DFT results

Q: What does HISS give for hydrogen interstitial defect in amorphous In-Ga-Zn oxide of metal composition In:Ga:Zn = 10:1:1 (177-atom sample no. 4, Fermi level at the conduction band minimum, against ½H2) (remark: a learned potential made the glass; not checked against measurements)?
A: The E_f at the most stable site (q = +1) is -1.20 eV, the formation energy at the energetically preferred site for net charge -1, taking only the hydride form for the -1 state is 0.09 eV and the formation energy of a hydroxyl with two nearby trapped electrons at the most stable site in charge state -1 is 0.02 eV.

Task: estimate the DD-PBE0 result for O vacancy in a-InGaZnO4 (quench rate 270 K/ps) (mean over samples, Fermi level at the conduction band minimum, against ½O2) (remark: a learned potential made the glass; not checked against measurements).
Answer: E_f at the most stable site (q = +2) 2.97 eV and E_f at the most stable site (q = 0) 2.41 eV

Task: estimate the DD-PBE0 result for interstitial H in amorphous In-Ga-Zn oxide (In:Ga:Zn = 1:1:2) (mean over samples, Fermi level at the conduction band minimum, against ½H2) (remark: a learned potential made the glass; not checked against measurements).
Answer: E_f at the most stable site (q = +1) -0.58 eV and formation energy at the energetically preferred site for net charge -1, taking only the hydride form for the -1 state 0.18 eV

Task: estimate the HSE06 (relaxed in HSE06) result for V_O in amorphous Ga-Zn-O (Ga:Zn = 5:1 at. ratio) (174-atom sample no. 6, Fermi level at the conduction band minimum, against ½O2) (remark: a learned potential made the glass; not checked against measurements).
Answer: E_f at the most stable site (q = +2) 3.54 eV and E_f at the most stable site (q = 0) 2.75 eV

Task: estimate the HISS result for interstitial H in amorphous In-Ga-Zn oxide (In:Ga:Zn = 1:3:6) (154-atom sample no. 5, Fermi level at the conduction band minimum, against ½H2) (remark: a learned potential made the glass; not checked against measurements; includes a lasting rearrangement of the glass).
Answer: formation energy of a hydroxyl with two nearby trapped electrons at the most stable site in charge state -1 -0.01 eV

Task: estimate the hybrid DFT (HSE06) result for an O vacancy in amorphous In-Ga-Zn oxide (In:Ga:Zn = 2:1:3) (162-atom sample no. 4, Fermi level at the conduction band minimum, against ½O2) (remark: a learned potential made the glass; not checked against measurements; corrected for the glass's own relaxation).
Answer: E_f at the most stable site (q = +2) 1.34 eV

Task: estimate the DD-PBE0 result for H interstitial in amorphous In-Ga-O (In:Ga = 1:1) (180-atom sample no. 3, Fermi level at the conduction band minimum, against ½H2) (remark: a learned potential made the glass; not checked against measurements).
Answer: E_f at the most stable site (q = +1) -0.73 eV and formation energy at the energetically preferred site for net charge -1, taking only the hydride form for the -1 state 0.64 eV

Task: estimate the HSE06 (relaxed in HSE06) result for V_O in amorphous Ga-Zn-O (Ga:Zn = 1:5 at. ratio) (150-atom sample no. 1, Fermi level at the conduction band minimum, against ½O2) (remark: a learned potential made the glass; not checked against measurements; corrected for the glass's own relaxation).
Answer: E_f at the most stable site (q = +2) 2.80 eV

Q: What does HSE06 (relaxed in HSE06) give for H interstitial in amorphous Ga-Zn-O (Ga:Zn = 2:1) (168-atom sample no. 5, Fermi level at the conduction band minimum, against ½H2) (remark: a learned potential made the glass; not checked against measurements; includes a lasting rearrangement of the glass)?
A: The formation energy of a hydroxyl with two nearby trapped electrons at the most stable site in charge state -1 is -0.62 eV.

Q: What does DFT (r2SCAN) give for V_O in amorphous In-Ga-O (In:Ga = 1:5 at. ratio) (180-atom sample no. 6, Fermi level at the conduction band minimum, against ½O2) (remark: a learned potential made the glass; not checked against measurements; corrected for the glass's own relaxation)?
A: The E_f at the most stable site (q = +2) is 2.45 eV.

Q: What does DD-PBE0 give for an O vacancy in amorphous In-Zn oxide (In:Zn = 1:5) (150-atom sample no. 2, Fermi level at the conduction band minimum, against ½O2) (remark: a learned potential made the glass; not checked against measurements)?
A: The E_f at the most stable site (q = +2) is 2.04 eV and the E_f at the most stable site (q = 0) is 2.61 eV.

Task: estimate the DFT (r2SCAN) result for V_O defect in amorphous In-Ga-Zn oxide, In/Ga/Zn = 1/4/1 (174-atom sample no. 7, Fermi level at the conduction band minimum, against ½O2) (remark: a learned potential made the glass; not checked against measurements).
Answer: E_f at the most stable site (q = +2) 2.69 eV and E_f at the most stable site (q = 0) 2.99 eV

Q: What does HSE06 (relaxed in HSE06) give for H interstitial in amorphous In-Zn-O (In:Zn = 2:1) (168-atom sample no. 2, Fermi level at the conduction band minimum, against ½H2) (remark: a learned potential made the glass; not checked against measurements)?
A: The E_f at the most stable site (q = +1) is -1.54 eV and the formation energy at the energetically preferred site for net charge -1, taking only the hydride form for the -1 state is 0.94 eV.

Task: estimate the HISS result for an O vacancy in amorphous In2O3 (180-atom sample no. 6, Fermi level at the conduction band minimum, against ½O2) (remark: a learned potential made the glass; not checked against measurements; corrected for the glass's own relaxation).
Answer: E_f at the most stable site (q = +2) 2.26 eV

Task: estimate the HSE06 (relaxed in HSE06) result for interstitial H in amorphous In-Ga-Zn oxide (In:Ga:Zn = 2:1:1) (171-atom sample no. 1, Fermi level at the conduction band minimum, against ½H2) (remark: a learned potential made the glass; not checked against measurements; includes a lasting rearrangement of the glass).
Answer: formation energy of a hydroxyl with two nearby trapped electrons at the most stable site in charge state -1 0.02 eV

Task: estimate the hybrid DFT (HSE06) result for H interstitial in amorphous In-Ga-O (In:Ga = 3:1) (180-atom sample no. 6, Fermi level at the conduction band minimum, against ½H2) (remark: a learned potential made the glass; not checked against measurements; includes a lasting rearrangement of the glass).
Answer: formation energy of a hydroxyl with two nearby trapped electrons at the most stable site in charge state -1 0.37 eV